DFT results

Task: estimate the DFT-PBE result for the hexagonal RuIr(11-20) surface in #187 (8.2 Å slab).
Answer: work function 4.74 eV

Q: What does DFT-PBEsol give for the cubic CsRbPtCl6(110) surface in #216 (3.7 Å slab)?
A: The ionization potential is 6.45 eV.

Task: estimate the SevenNet-l3i5 (machine-learned potential) result for orthorhombic Ca2Ir2S5O in #38.
Answer: shear modulus (Hill average) 17.09 GPa, Young's modulus (Hill average) 47.32 GPa, highest zone-centre vibration of the computed cell 369.3 cm⁻¹, Poisson's ratio (Hill average) 0.385, longitudinal speed of sound in a polycrystal 3.966 km/s and transverse speed of sound in a polycrystal 1.718 km/s

Q: What does DFT (LDA) give for the hexagonal Ni2AsI(11-20) surface in #187 (3.7 Å slab)?
A: The density of states within about 0.2 eV of the Fermi level is 0.811 states/eV per atom.

Task: estimate the DFT-PBE result for the tetragonal Ni2HgSi(110) surface in #123 (4.0 Å slab).
Answer: surface energy 1.02 J/m²

Task: estimate the r²SCAN+rVV10 result for substitutional Ta on the Hf site (site 1 of 3) in rhombohedral Hf5Al2C3 in #166 (with 6.67% tantalum).
Answer: density of states within about 0.4 eV of the Fermi level 0.253 states/eV per atom

Task: estimate the DFT-PBEsol result for substitutional S on the F site (next to 1 Ba, 2 F and 2 Sr) in monoclinic ordered Ba0.5Sr0.5FI in #11 (sublattice concentration 1/8).
Answer: substitution energy 5.18 eV

Q: What does DFT (LDA) give for a neutral Ge vacancy (site 6 of 7) in Ge7S2SeTe4 in Cm (42-atom cell, from the pure elements) (remark: doubtful: it includes the strain energy of another functional's geometry)?
A: The formation energy is 0.82 eV.

Task: estimate the DFT-PBE result for monoclinic ordered In0.25Ga0.25Al0.5P in #6.
Answer: calculated widest gap near the Fermi level 1.312 eV and calculated gap between filled and empty levels 1.312 eV

Task: estimate the rSCAN result for the monoclinic SrSnS2(010) surface in #14 (17.5 Å slab).
Answer: ionization potential 4.09 eV

Q: What does SevenNet-l3i5 (machine-learned potential) give for the FeSi-type ruthenium monosilicide(001) surface (4.7 Å slab)?
A: The surface energy is 1.86 J/m².

Q: What does DFT-PBE give for the rhombohedral ordered Ga0.2Al0.8As(11-20) surface in #160 (6.1 Å slab)?
A: The electron affinity is 4.95 eV.